With r2SCAN+rVV10, we obtain for IrInH6 in C2 (remark: elastically unstable) an elastic tensor component C11 of 150 GPa, an elastic tensor component C12 of 88.1 GPa, an elastic tensor component C13 of 12.4 GPa, an elastic tensor component C22 of 150 GPa, an elastic tensor component C23 of -1.7 GPa and an elastic tensor component C33 of 24.6 GPa. Calculations on tetragonal Al2FeNb in P4/mmm, tetragonal with DFT-r2SCAN yield an elastic tensor component C11 of 284 GPa, an elastic tensor component C12 of 72.2 GPa, an elastic tensor component C13 of 97.3 GPa, an elastic tensor component C33 of 226 GPa, an elastic tensor component C44 of 121 GPa and an elastic tensor component C66 of 89.5 GPa. With r2SCAN+U, we obtain for Sr2Fe(PO4)3 in C2/c an elastic tensor component C46 of 7.2 GPa. Calculations on orthorhombic PtNb14Ta in Cmmm, orthorhombic with DFT-r2SCAN yield an elastic tensor component C11 of 271 GPa, an elastic tensor component C12 of 135 GPa, an elastic tensor component C13 of 148 GPa, an elastic tensor component C22 of 244 GPa, an elastic tensor component C23 of 173 GPa and an elastic tensor component C33 of 241 GPa.